With r2SCAN, we obtain for the (1 1 0) surface of RhAl2 in I4/mmm, no. 139 a work function of 4.63 eV.